Computed values

Within HSE06, ZrAg₂TeO₆ in R3, #146 is found to have a net moment of 0.0 μB per atom.
Within r²SCAN, the cobalt aluminum silicide Co₂AlSi₂ in P3̄m1, #164 is found to have a net moment of 0.0 μB per atom.
FeB₁₂S₁₁O₅₄ in P1, #1 was studied in r2SCAN+rVV10 (remark: the magnetic order is undecided), where its net moment equals 0.0 μB per atom.
Cs₃TeF in Pm3̄m, #221 was studied in r2SCAN+rVV10, where its net moment equals 0.0 μB per atom.
Fe₂MgSb₂O₉ in Pnma, #62 was studied in r2SCAN+U, where its net moment equals 0.0 μB per atom.
Within r²SCAN, DyHf4N6 in C2/m (remark: 4f moments left out) is found to have a net moment of 0.0 μB per atom.
Sc5As2Te in Pnma was studied in r2SCAN+rVV10, where its net moment equals 0.0 μB per atom.
Within HSEsol, TiO(SO₄) (titanyl sulfate) in Pnma, #62 is found to have a net moment of 0.0 μB per atom.
HfP₂S₆ in Fdd2, #43 was studied in HSE06, where its net moment equals 0.0 μB per atom.
YHf2B6 in P6/mmm was studied in r²SCAN, where its net moment equals 0.0 μB per atom.
Within r2SCAN+rVV10, CuSbSe in C2/m, #12 is found to have a net moment of 0.0 μB per atom.
Within r²SCAN, the lithium gadolinium sulfide LiGdS₂ in R3̄m, #166 (remark: the magnetic order is undecided) is found to have a net moment of 1.8 μB per atom.
Within r²SCAN, Mn₃Co₄Ga intermetallic in I4/mmm, #139 is found to have a net moment of 1.5 μB per atom.
Within HSE06, Hf4PdC3 in R-3m is found to have a net moment of 0.0 μB per atom.
the barium magnesium oxide Ba₂MgO₃ in Immm, #71 was studied in r²SCAN, where its net moment equals 0.0 μB per atom.
When Fe0.4Ni0.6 (alloy, Fm-3m) is measured, the saturation moment per atom is 1.45 μB. Within r²SCAN, Fe2Ni3 in Cmmm is found to have a net moment of 1.6 μB per atom.
Within r²SCAN, the cobalt aluminum silicide Co₄Al₃Si in P4/mmm, #123 is found to have a net moment of 0.2 μB per atom.
Within HSE06+D3, SiAs4Se8 in C2 is found to have a net moment of 0.0 μB per atom.
Within r²SCAN, the niobium tungsten silicide NbWSi in Pnma, #62 is found to have a net moment of 0.0 μB per atom.
Within GGA-PBEsol, Ir3Zn in R-3m is found to have a net moment of 0.0 μB per atom.
the potassium molybdenum telluride KMo₃Te₃ in P6₃/m, #176 was studied in r2SCAN+rVV10, where its net moment equals 0.0 μB per atom.
A15 SnMo₃ was studied in GGA-PBEsol, where its net moment equals 0.0 μB per atom.
the barium zirconium oxide BaZr₂O₅ in Pnma, #62 was studied in HSE06, where its net moment equals 0.0 μB per atom.
Within r2SCAN+rVV10, the holmium molybdenum boride HoMoB₄ in Pbam, #55 (remark: 4f moments left out) is found to have a net moment of 0.0 μB per atom.
Ba₃O₂Br in P2₁/m, #11 was studied in r²SCAN, where its net moment equals 0.0 μB per atom.
the palladium tin phosphide Pd₇SnP₂ in I4/mmm, #139 was studied in r²SCAN, where its net moment equals 0.0 μB per atom.
Within r²SCAN, BaPtAl₆ intermetallic in Imm2, #44 is found to have a net moment of 0.0 μB per atom.
NaLa2CuW4O16 in P1 was studied in HSE06, where its net moment equals 0.0 μB per atom.
Within r2SCAN+rVV10, Ir₂SbO₆ in C2/m, #12 is found to have a net moment of 0.0 μB per atom.
Within r²SCAN, the sodium neptunium oxide Na₅Np₃O₁₂ in P6̄2m, #189 (remark: the magnetic order is undecided) is found to have a net moment of 0.0 μB per atom.
BaAl₁₁ intermetallic in I4₁/amd, #141 was studied in r²SCAN, where its net moment equals 0.0 μB per atom.
Gd3CuO6 in P-1 was studied in r2SCAN+U+rVV10, where its net moment equals 0.0 μB per atom.